Simulation summary

DFT-PBEsol run on CaYO4 in Cm finished: bulk elastic modulus = 87 GPa
DFT-r2SCAN run on Nb2V3W3 in Cmmm finished: bulk elastic modulus = 228 GPa
DFT-PBEsol run on Na3WO3F3 in R3 finished: bulk elastic modulus = 48 GPa
DFT-PBEsol run on NiB4 in R-3m finished: bulk elastic modulus = 262 GPa